DFT results

SrInYO4 in Pnma, #62, disordered solid solution by DFT (r2SCAN) → mean nearest-neighbour In–O distance 2.22 angstrom, mean nearest-neighbour Y–O distance 2.28 angstrom
CuAl0.625Ga0.375Te2 in I-42d, #122, disordered solid solution by r²SCAN+rVV10 → mean nearest-neighbour Al–Te distance 2.63 angstrom, mean nearest-neighbour Ga–Te distance 2.64 angstrom
MnIr0.25Pd0.75 in P4/mmm, #123, disordered solid solution by DFT (r2SCAN) → mean nearest-neighbour Mn–Ir distance 2.68 angstrom, mean nearest-neighbour Mn–Pd distance 2.70 angstrom, average NN distance d(Ir–Ir) 2.80 angstrom, mean nearest-neighbour Ir–Pd distance 2.84 angstrom, average NN distance d(Pd–Pd) 2.83 angstrom
Sr2Mo0.5Ru0.5O4 in Immm, #71, disordered solid solution by r²SCAN+U (remark: One of its two starts of the spins gave no result, and may have been far lower, so its energies are only upper limits) → mean nearest-neighbour Mo–O distance 1.99 angstrom, mean nearest-neighbour Ru–O distance 2.00 angstrom
LaTi0.75Ga0.25O3 in Pnma, random alloy by r²SCAN+U → mean nearest-neighbour Ti–O distance 2.05 angstrom, mean nearest-neighbour Ga–O distance 2.00 angstrom
Ir0.476Rh1.524P in Fm-3m, random alloy by DFT (r2SCAN) → mean nearest-neighbour Ir–P distance 2.38 angstrom, mean nearest-neighbour Rh–P distance 2.39 angstrom
Zr3Ge0.25As0.75 in P42/n, #86, disordered solid solution by DFT (r2SCAN) → mean nearest-neighbour Zr–Ge distance 2.84 angstrom, mean nearest-neighbour Zr–As distance 2.83 angstrom
GdAl0.625Ga0.375O3 in Pnma, #62, disordered solid solution by DFT (r2SCAN) → mean nearest-neighbour Al–O distance 1.92 angstrom, mean nearest-neighbour Ga–O distance 1.97 angstrom
La0.875Sc0.125VO4 in I41/amd, #141, disordered solid solution by DFT (r2SCAN) → mean nearest-neighbour La–O distance 2.51 angstrom, mean nearest-neighbour Sc–O distance 2.31 angstrom
Cu2CdSnTe1.5S2.5 in I-42m, random alloy by r²SCAN+rVV10 → mean nearest-neighbour Cu–Te distance 2.58 angstrom, mean nearest-neighbour Cu–S distance 2.31 angstrom, mean nearest-neighbour Cd–Te distance 2.80 angstrom, mean nearest-neighbour Cd–S distance 2.56 angstrom, mean nearest-neighbour Sn–Te distance 2.74 angstrom, mean nearest-neighbour Sn–S distance 2.47 angstrom
Sc0.5Zr0.5Al3 in Pm-3m, #221, disordered solid solution by DFT (r2SCAN) → mean nearest-neighbour Sc–Al distance 2.88 angstrom, mean nearest-neighbour Zr–Al distance 2.89 angstrom
Ge0.233In0.767Te in Fm-3m, #225, disordered solid solution by r²SCAN+rVV10 → mean nearest-neighbour Ge–Te distance 3.02 angstrom, mean nearest-neighbour In–Te distance 3.09 angstrom
Bi0.5Sb0.5O2 in C2/c, #15, disordered solid solution by DFT (r2SCAN) → mean nearest-neighbour Bi–O distance 2.16 angstrom, mean nearest-neighbour Sb–O distance 2.04 angstrom
Sc0.233Hf0.767Ru in Pm-3m, #221, disordered solid solution by DFT (r2SCAN) → mean nearest-neighbour Sc–Ru distance 2.81 angstrom, mean nearest-neighbour Hf–Ru distance 2.79 angstrom
ScNb0.1Ta0.9O4 in P2/c, #13, disordered solid solution by DFT (r2SCAN) → mean nearest-neighbour Nb–O distance 2.01 angstrom, mean nearest-neighbour Ta–O distance 2.00 angstrom
Lu0.125Y0.875VO3 in Pnma, random alloy by r²SCAN+U → mean nearest-neighbour Lu–O distance 2.40 angstrom, mean nearest-neighbour Y–O distance 2.42 angstrom
Sc0.5Mg0.5B2 in P6/mmm, #191, disordered solid solution by DFT (r2SCAN) → mean nearest-neighbour Sc–B distance 2.51 angstrom, mean nearest-neighbour Mg–B distance 2.52 angstrom
Co0.5Zn0.5PtF6 in R-3, #148, disordered solid solution by r²SCAN+U → mean nearest-neighbour Co–F distance 2.02 angstrom, mean nearest-neighbour Zn–F distance 2.02 angstrom
InV0.5P0.5O4 in Cmcm, #63, disordered solid solution by DFT (r2SCAN) → mean nearest-neighbour V–O distance 1.71 angstrom, mean nearest-neighbour P–O distance 1.55 angstrom
CuIn0.733Rh0.267O2 in R-3m, #166, disordered solid solution by DFT (r2SCAN) → mean nearest-neighbour In–O distance 2.18 angstrom, mean nearest-neighbour Rh–O distance 2.07 angstrom
Cu2Cd0.5Mg0.5SiSe4 in Pmn21, #31, disordered solid solution by DFT (r2SCAN) → mean nearest-neighbour Cd–Se distance 2.66 angstrom, mean nearest-neighbour Mg–Se distance 2.60 angstrom
Hf0.75Sn0.25O2 in P21/c, #14, disordered solid solution by DFT (r2SCAN) → mean nearest-neighbour Hf–O distance 2.15 angstrom, mean nearest-neighbour Sn–O distance 2.16 angstrom
Pb0.255Ba0.745S in Fm-3m, #225, disordered solid solution by r²SCAN+rVV10 → mean nearest-neighbour Pb–S distance 3.09 angstrom, mean nearest-neighbour Ba–S distance 3.17 angstrom
SrZr0.5Hf0.5O3 in Pnma, #62, disordered solid solution by DFT (r2SCAN) → mean nearest-neighbour Zr–O distance 2.10 angstrom, mean nearest-neighbour Hf–O distance 2.09 angstrom
LaV0.5Y0.5O3 in Pnma, random alloy by r²SCAN+U → mean nearest-neighbour V–O distance 2.06 angstrom, mean nearest-neighbour Y–O distance 2.23 angstrom
BaSrO (89.2% Ba) in Fm-3m, #225, disordered solid solution by DFT (r2SCAN) → mean nearest-neighbour Ba–O distance 2.76 angstrom, mean nearest-neighbour Sr–O distance 2.66 angstrom
CuGa(Te0.25S0.75)2 in I-42d, #122, disordered solid solution by r²SCAN+rVV10 → mean nearest-neighbour Cu–Te distance 2.55 angstrom, mean nearest-neighbour Cu–S distance 2.30 angstrom, mean nearest-neighbour Ga–Te distance 2.57 angstrom, mean nearest-neighbour Ga–S distance 2.32 angstrom
SrZr0.875Sn0.125O3 in Pnma, #62, disordered solid solution by DFT (r2SCAN) → mean nearest-neighbour Zr–O distance 2.10 angstrom, mean nearest-neighbour Sn–O distance 2.07 angstrom
Zr0.25Sc0.75Ge2 in Cmcm, #63, disordered solid solution by DFT (r2SCAN) → mean nearest-neighbour Zr–Ge distance 2.91 angstrom, mean nearest-neighbour Sc–Ge distance 2.90 angstrom
Ba3Nb0.5As1.5O8 in R-3m, random alloy by DFT (r2SCAN) → mean nearest-neighbour Nb–O distance 1.84 angstrom, mean nearest-neighbour As–O distance 1.70 angstrom
CuAl(Te0.375Se0.625)2 in I-42d, #122, disordered solid solution by r²SCAN+rVV10 → mean nearest-neighbour Cu–Te distance 2.55 angstrom, mean nearest-neighbour Cu–Se distance 2.43 angstrom, mean nearest-neighbour Al–Te distance 2.60 angstrom, mean nearest-neighbour Al–Se distance 2.42 angstrom
BaCo0.5Mg0.5F4 in P1, #1, disordered solid solution by r²SCAN+U → mean nearest-neighbour Co–F distance 2.05 angstrom, mean nearest-neighbour Mg–F distance 2.00 angstrom